When ZrAl2 (P63/mmc) is measured, the band gap is 0 eV (a metal, no gap). Within GGA-PBEsol, ZrAl2 [P6/mmm] is found to have a calculated band gap of 0.00 eV.